Computed values

Pb2 Pd1 [No. 140]
functional: DFT-r2SCAN
Im ε_inter at ħω = 3 eV: 13
Im ε_inter at ħω = 5 eV: 5.7

Au1 Y1 Zr1 [No. 11]
functional: DFT-r2SCAN
N(E_F) with SOC: 0.85 per eV per atom